{"compound": "ScBN2", "space_group": "Pmn21", "method": "DFT (PBEsol)", "remark": "doubtful", "static dielectric constant": 21}
{"compound": "NaYAsBr(11-20) surface", "space_group": "R3m", "system": "12.4 Å thick film", "method": "DFT-LDA", "computed band gap [eV]": 1.5}